{"formula": "orthorhombic Hf24VGe15", "sg": "Imm2, orthorhombic", "xc": "GGA-PBEsol", "modulus of rigidity [GPa]": 88, "elastic modulus [GPa]": 219}
{"formula": "CdZn7Se8", "sg": "F-43m", "case": "(210) surface", "xc": "r2SCAN meta-GGA", "remark": "perhaps lowered by a distortion", "surface energy σ [J m⁻²]": 0.70}